Computed values

formula & symmetry & functional & volume [Å³ per atom] \\
\hline
GdNiIn2 & Cmcm & r2SCAN & 21 \\